LiTiI4 (space group P2/m) was studied in HSE06, where its calculated band-gap energy equals 2.37 eV.

Within r2SCAN+rVV10, PtSeTe2Y4 (space group No. 10) is found to have a bulk modulus B of 67 GPa.